Computed values

Formula; Space group; System; Functional; Remark; Highest Γ-point phonon frequency [cm⁻¹]
dinickel germanide; P63/mmc, no. 194; +2% equibiaxial strain in (0001); PET-OMat-S (machine-learned potential); without LO-TO splitting; 261
BAl3N2As2; Cm, no. 8; -; DFT (PBEsol); without LO-TO splitting; 795
In3Ga4P6As; R3m, no. 160; +3% equibiaxial strain in (0001); HSE06 hybrid DFT; without LO-TO splitting; 377
Au2CdGeSe2Te2; Fmm2; on the lattice of Ag2CdGeSe2Te2; MACE-MPA-0 (machine-learned potential); without LO-TO splitting; 184
ZnHg4SSeTe3; Cm, no. 8; -; r2SCAN meta-GGA; without LO-TO splitting; 233
NaLi2MoF6; R-3; -; MACE-MPA-0 (machine-learned potential); without LO-TO splitting; 499
Nb4ZnAlC2; P-6m2, no. 187; -; DFT (PBEsol); without LO-TO splitting; 664
In4AlN2As3; R3m, no. 160; using the Ga4AlN2As3 cell parameters; r2SCAN meta-GGA; without LO-TO splitting; 637